Task: estimate the GW (G0W0 from r²SCAN) result for alumina (Al2O3) (C2/m).
Answer: calculated Eg 8.2 eV
In experiments on it, the band gap is 7.4 eV (θ).

Task: estimate the r2SCAN meta-GGA result for PdPt5Ga2 (Pbam).
Answer: plasma frequency ωp 3.90 eV, rms band velocity at the Fermi level 3.30 ×10⁵ m/s, interconnect figure of merit ρλ 11.4 ×10⁻¹⁶ Ω m², ωp,min 3.63 eV, highest plasma frequency ωp in any direction 4.15 eV and electrical resistivity times electron mean free path (ρ·λ) for transport along the best axis 10.2 ×10⁻¹⁶ Ω m²

Task: estimate the r²SCAN+rVV10 result for AgAuSb4 (P21/c).
Answer: DOS(EF) (with SOC) 0.43 per eV per atom

Q: What does r2SCAN meta-GGA give for HoIrSi3 (I4mm) (remark: 4f levels left out)?
A: The calculated Eg is 0.0 eV.

Q: What does r²SCAN shifted to the HSE06 gap give for Lu2SiO5 (P21/c)?
A: The refractive index n at 36° from [100] (λ = 589 nm) is 1.85, the b-axis refractive index at 589 nm is 1.87 and the n (λ = 589 nm, E at 47° to c) is 1.87.
In experiments on Lu2SiO5 (C2/c), the refractive index is 1.82 (298 K, Ce-activated).

Task: estimate the r2SCAN meta-GGA result for Mg6Al7 (R-3m).
Answer: plasma frequency ωp 6.50 eV, rms band velocity at the Fermi level 9.18 ×10⁵ m/s, interconnect figure of merit ρλ 11.4 ×10⁻¹⁶ Ω m², ωp,min 5.35 eV, highest plasma frequency ωp in any direction 7.01 eV and electrical resistivity times electron mean free path (ρ·λ) for transport along the best axis 10.1 ×10⁻¹⁶ Ω m²

Q: What does r2SCAN meta-GGA give for palladium pyrophosphate (Pd2P2O7) (C2/c)?
A: The Pugh's ratio B/G is 2.06, the vl is 4.71 km s⁻¹, the S-wave velocity VS is 2.55 km s⁻¹, the average sound velocity is 2.85 km s⁻¹, the ΘD is 364 K and the minimum lattice thermal conductivity κ_min is 1.0 W/m·K.

Q: What does r2SCAN meta-GGA give for Ta5Fe3 (P63/mcm)?
A: The volume is 15 A^3/atom.